Calculated properties

According to GGA-PBEsol, a C$_{\mathrm{i}}^{×}$ center in W$_{3}$MoSi$_{8}$ (space group P2/m, #10) (24-atom host supercell, chemical potentials taken from the elemental phases) has a ΔE$_{f}$ of 4.4 eV.

At the GGA-PBE level, hexagonal LiO(11$\bar{2}$0) surface (space group P6$_{3}$/mmc, #194) (film thickness 4.7 Å) shows an electron affinity (EA) of 2.5 eV.